Computed values

K2PbP3 [R-3m] / PBEsol (remark: doubtful: it includes the strain energy of another functional's geometry) / excess enthalpy over a mechanical mixture of Fd-3m KPb$_{2}$ and Fd-3m KP$_{2}$ 0.428 meV per atom